Formula	Space group	Method	Energy relative to hcp [meV atom⁻¹]
Kr	Im-3m, #229	rVV10	7.15
Xe	Im-3m	r²SCAN+D3(BJ)	7.92
fcc Ar	Fm-3m	CHGNet 0.3.0+D3(BJ) (machine-learned potential)	0.01